Simulation summary

- AgCu₃Cr₈Se₁₆ (silver copper chromium selenide) (No. 160): r2SCAN meta-GGA ΔHf -0.7 eV per atom
- LiZrPdAl intermetallic (No. 216): r2SCAN meta-GGA distance between the nearest lithium and aluminum atoms 2.74 Å, distance between the nearest lithium and zirconium atoms 2.74 Å, distance between the nearest zirconium and palladium atoms 2.74 Å
- LiO₆SbSr₃ (No. 167), Mössbauer hyperfine parameters of 121Sb: r2SCAN meta-GGA Sb Mössbauer shift δ (w.r.t. InSb) 7.95 mm/s, signed quadrupole coupling constant (QCC) of Sb 0.21 mm/s, Vzz(Sb) -0.49 ×10²¹ V/m², EFG asymmetry (Sb) 0.00
- K₂Ca₂IrO₆ (potassium calcium iridium oxide) (No. 12): r2SCAN shifted to the HSE06 gap n(589 nm) nearly ⊥ ab 2.09, principal refractive index at 589 nm (4° from a) 2.23, refractive index for 589 nm light polarised parallel to the b-axis 2.35
- HfNb₂Zn intermetallic (No. 123): r2SCAN meta-GGA distance between the nearest hafnium and zinc atoms 2.81 Å, shortest Nb–Nb bond length 2.81 Å
- C₁₄H₁₄OSe (No. 2): r2SCAN+rVV10 electron effective mass for density of states calculations 7.0 m₀, effective density of states at the conduction band edge at 300 K 4.7e+20 per cm³, spacing of the two lowest CBs 0.01 eV, hole effective mass mh* 4.8 m₀, hole density-of-states effective mass 8.5 m₀, effective density of states in the valence band at 300 K 6.2e+20 per cm³
- C₁₂H₁₀Cl₂N₆S₂Zn (No. 15): r2SCAN+rVV10 distance to the convex hull 234 meV atom⁻¹, cohesive energy 4.82 eV per atom, crystal density 1.94 g/cm³
- TiPdGe (titanium palladium germanide) (No. 186): r2SCAN meta-GGA (ρλ)_max (worst transport axis) 40.6 ×10⁻¹⁶ Ω m²
- Ba₃EuTa₂O₉ (barium europium tantalum oxide) (No. 164): r2SCAN meta-GGA unsigned on-site spin magnetic moment (Eu, w/ SOC) 6.41 μB, net spin magnetic moment including spin–orbit interaction 6.95 μB per formula unit
- ordered NaSr₀.₅Ca₀.₅Cl₃ (No. 146): r2SCAN+rVV10 calculated Eg (direct) 6.14 eV
- Zr₂CuZn₂ intermetallic (No. 12): r2SCAN meta-GGA ΔHf -0.2 eV per atom
- C₂₄H₄₆Cl₂P₂Pd (No. 2): r2SCAN+rVV10 electron effective mass 1.90 m₀
- Zr₅AuSb₃ (zirconium gold antimonide) (No. 193): r2SCAN meta-GGA orbital-resolved DOS at EF for Zr 4d (eV⁻¹ per Zr atom) 0.57, orbital-resolved DOS at EF for Au 5d (eV⁻¹ per Au atom) 0.096, orbital-resolved DOS at EF for Sb 5s (eV⁻¹ per Sb atom) 0.009, orbital-resolved DOS at EF for Sb 5p (eV⁻¹ per Sb atom) 0.074
- Sc2Rh5ZnSi2 (P4/mbm): r2SCAN meta-GGA Vzz(Sc) -2.43 ×10²¹ V/m², EFG asymmetry (Sc) 0.15, magnitude of the Sc quadrupole coupling constant 12.9 MHz, highest NQR transition frequency for Sc 2.77 MHz, Vzz(Zn) 0.74 ×10²¹ V/m², EFG asymmetry (Zn) 0.00
- B₂GeMn₂Rh₅ (No. 127): r2SCAN meta-GGA net spin moment 0.0 μ_B/atom
- Hg₂Mo₂O₇ (mercury molybdenum oxide) (No. 13): r2SCAN shifted to the HSE06 gap photon energy at which the direct absorption coefficient reaches 1 μm⁻¹ 3.37 eV, calculated energy difference ΔE (absorption onset minus band gap) 0.20 eV, photon energy at which the direct absorption coefficient reaches 10 μm⁻¹ 3.65 eV, direct absorption coefficient at 589 nm 0.00 per μm, ideal PCE at 0.5 μm absorber thickness (direct transitions only) 1.7 %
- Sr3Ga3Al2 (Pnma): r2SCAN meta-GGA atomic volume 26 Å³ per atom
- BaGaPaO₅ (barium gallium protactinium oxide) (No. 15): r2SCAN meta-GGA Vzz(Ba) 20.3 ×10²¹ V/m², EFG asymmetry (Ba) 0.46, magnitude of the Ba quadrupole coupling constant 116 MHz, highest NQR transition frequency for Ba 60.0 MHz, Vzz(Ga) 2.13 ×10²¹ V/m², EFG asymmetry (Ga) 0.79
- alpha-dicalcium diphosphate: r2SCAN meta-GGA hole effective mass along b 6.2 m₀, effective hole mass along a direction 6° from the a axis 13 m₀, m* of holes at 6° from the normal to (001) 41 m₀
- SrCaCdBi2 (Cmc21): r2SCAN+rVV10 shifted to the HSE06 gap calculated energy difference ΔE (absorption onset minus band gap) 0.26 eV, photon energy at which the direct absorption coefficient reaches 10 μm⁻¹ 1.69 eV, direct absorption coefficient at 589 nm 21 per μm, ideal PCE at 0.5 μm absorber thickness (direct transitions only) 8.8 %
- Cl₁₀ORb₃Sb₂ (No. 139): r2SCAN+rVV10 distance between the nearest antimony and oxygen atoms 1.93 Å, distance between the nearest antimony and chlorine atoms 2.47 Å, distance between the nearest rubidium and chlorine atoms 3.33 Å
- Ge₂S₅Sr (No. 227): r2SCAN+rVV10 elastic shear modulus 19.7 GPa, modulus of elasticity in tension 50.4 GPa, Poisson's coefficient ν 0.28, crystal density 3.31 g/cm³, bulk modulus B 37.6 GPa, universal anisotropy 0.03
- ZrTa₃N₆ (zirconium tantalum nitride) (No. 11): r2SCAN meta-GGA Vzz(Zr) 1.54 ×10²¹ V/m², EFG asymmetry (Zr) 0.00, magnitude of the Zr quadrupole coupling constant 6.55 MHz, highest NQR transition frequency for Zr 1.96 MHz
- MgAgAl2 (Cmcm): r2SCAN meta-GGA DOS at the Fermi level 0.28 per eV per atom